crystal; symmetry; theory; result; observed
double perovskite Cs2BiCuCl6; -; r²SCAN+rVV10; "electric field gradient (EFG) Vzz at cesium nuclei 0.00 ×10²¹ V/m²; electric field gradient (EFG) Vzz at bismuth nuclei 0.00 ×10²¹ V/m²; electric field gradient (EFG) Vzz at copper nuclei 0.00 ×10²¹ V/m²; electric field gradient (EFG) Vzz at chlorine nuclei 12.8 ×10²¹ V/m²; EFG asymmetry parameter η at the Cl site 0.00; Cl quadrupolar coupling magnitude 25.3 MHz"; -
ScNbSi; P4/nmm; r²SCAN; volumetric mass density 4.93 g/cm3; -
RbHgBrF2; P21/m; r²SCAN+rVV10; "2p-projected electron count per F site in the occupied bands 5.8; occupied F 2p band center relative to the valence band maximum -1.88 eV"; -
Nb9Te2S3; P21/m; r²SCAN; calculated electronic band gap Eg with SOC included 0.00 eV; -
In5Sn2Bi4; P2/m; r²SCAN+rVV10; atomic volume 30 Å³/atom; -
ammonium dihydrogen phosphate (NH6PO4); I-42d; r²SCAN; "hydrostatic pressure coefficient of the energy gap 141 meV/GPa; calculated change in band gap per unit volumetric strain -4.60 eV; calculated slope of the minimum direct gap vs. ln(V/V0) -4.74 eV; bulk modulus of elasticity 32.6 GPa"; bulk modulus = 27.9 GPa
Rh3Bi12Cl2; Fddd; r²SCAN+rVV10; "4d-projected electron count per Rh site in the occupied bands 8.4; mean energy of the filled rhodium 4d states measured from the Fermi level -2.61 eV; 6s-projected electron count per Bi site in the occupied bands 1.9; mean energy of the filled bismuth 6s states measured from the Fermi level -10.84 eV; 6p-projected electron count per Bi site in the occupied bands 2.9; mean energy of the filled bismuth 6p states measured from the Fermi level -3.00 eV"; -
Mg3Pd2Ga4; C2/m; r²SCAN; "average Bader volume of Mg 6.0 Å³; average Bader volume of Pd 25.2 Å³; average Bader volume of Ga 20.7 Å³"; -
Zr2Pd3Au4; C2/m; r²SCAN; "4d-projected electron count per Zr site in the occupied bands 2.9; mean energy of the filled zirconium 4d states measured from the Fermi level -3.03 eV; 4d-projected electron count per Pd site in the occupied bands 9.3; mean energy of the filled palladium 4d states measured from the Fermi level -3.05 eV; 5d-projected electron count per Au site in the occupied bands 9.6; mean energy of the filled gold 5d states measured from the Fermi level -4.96 eV"; -
CsK4Cu3F12; Im-3; r²SCAN; "magnetization 0.066 T; Fermi-level spin polarization 100 %"; -
PdPt6Zn; P4/mmm; r²SCAN; "Im ε_inter at ħω = 3 eV 11; Im ε_inter at ħω = 5 eV 4.6"; -
Cu3MoTe4; P-43m; r²SCAN+rVV10; "magnetization 0.058 T; Fermi-level spin polarization 100 %"; -